According to PBEsol, Ti6Y2N in P-3m1 (at 4.5 GPa) has a density of states within about 0.2 eV of the Fermi energy of 1.084 states/eV per atom. According to r2SCAN, La<sub>2</sub>Al<sub>2</sub>Pb<sub>3</sub>Ge in #156 (under uniaxial strain of +1.6% in the [11-20] direction, other dimensions fixed) has a density of states within about 0.2 eV of the Fermi energy of 0.505 states/eV per atom. According to rSCAN, fcc gold ((111) in-plane biaxial strain of -0.75%) has a density of states within about 0.2 eV of the Fermi energy of 0.270 states/eV per atom, a mean carrier speed at the Fermi energy of 14.30 10⁵ m/s and an average in-plane stress (tensile positive) of -0.826 GPa. According to rev-vdW-DF2, Ta2MoS4Se2 in P-6m2 (+1.5% biaxial strain in the (0001) plane) has a density of states within about 0.2 eV of the Fermi energy of 0.619 states/eV per atom, a total energy per atom referenced to zero strain of 5.996 meV per atom and an average in-plane stress (tensile positive) of 3.317 GPa. At the r2SCAN level, A15 Mo<sub>3</sub>Sn in #223 shows a density of states within about 0.2 eV of the Fermi energy of 0.556 states/eV per atom, a G<sub>H</sub> of 111.9 GPa, a Hill Young's modulus E<sub>H</sub> of 289.0 GPa, a stiffness matrix element C11 of 423.2 GPa, a stiffness matrix element C12 of 135.1 GPa and a stiffness matrix element C44 of 94.42 GPa. At the HSE12 level, Li7Cu in Fmmm shows a density of states within about 0.2 eV of the Fermi energy of 0.353 states/eV per atom. According to HSEsol, MoNi<sub>3</sub> in #59 ((001) in-plane biaxial strain of +2.4%) has a density of states within about 0.2 eV of the Fermi energy of 0.449 states/eV per atom, a total energy per atom referenced to zero strain of 17.76 meV per atom and an average in-plane stress (tensile positive) of 10.52 GPa. According to BEEF-vdW, Sc4ZrAg5 in P4/mmm has a density of states within about 0.2 eV of the Fermi energy of 1.044 states/eV per atom.